Calculated properties

With DFT (PBE), we obtain for rock-salt TiC ((001) biaxial strain, ε = -0.75%) a density of electronic states g(E) within roughly 0.2 eV on either side of the Fermi level of 0.149 states/eV per atom, a strain energy of 2.071 meV atom⁻¹ and an average of the two in-plane principal stresses (tension taken as positive) of -4.490 GPa.